Computed values

PET-OMat-S+D3(BJ) (machine-learned potential) gives ScSnTe3 in P-31m a heat of formation of -0.64 eV/atom.
PBEsol gives Hf4N2AsTe in P-6m2 (on the lattice of Hf4C2AsTe) an ab-plane electron-phonon resistivity at room temperature of 42.89 μΩ cm, a c-axis electron-phonon resistivity at room temperature of 29.35 μΩ cm, a λ of 0.522 and an electron mean free path λ (300 K) of 4.971 nm.
HSE06 gives Pd2Mg3 in P-3m1 a calculated energy band gap of 0.00 eV.
SevenNet-l3i5 (machine-learned potential) gives LuSeO3F in P21/m a highest zone-center phonon frequency of the computed cell of 832.5 cm^-1.
PBEsol predicts that In4BP5 in R3m has a heat of formation of 0.01 eV/atom.
PBEsol+D3 predicts that Sr2AuBi in Fm-3m has a volume per atom of 29.8 Å³ per atom.
r²SCAN+SOC gives CoSi2 in P4/mmm a magnetization M of 0.16 Bohr magnetons per atom.
SevenNet-l3i5 (machine-learned potential) gives TlGe2Sb in I-42d a volume per atom of 30.9 Å³ per atom.
r²SCAN+SOC predicts that TaNbWMo in P4mm has a heat of formation of -0.12 eV/atom.
PET-OMAD-S (machine-learned potential) gives Nb2AuC in R3m a Voigt–Reuss–Hill shear modulus of 65.29 GPa, a Hill-averaged Young's modulus of 175.6 GPa, a c11 of 264.0 GPa, a c12 of 125.7 GPa, a c13 of 156.5 GPa and a c33 of 297.9 GPa.
PBEsol gives Fe5S4 in I4/m a bulk modulus K of 156 GPa.
PET-OMat-S (machine-learned potential) gives TaPd in P4/nmm (+3% biaxial strain in the (001) plane, other dimensions held) (remark: without LO-TO splitting) a highest optical phonon frequency at Γ of 169 cm^-1.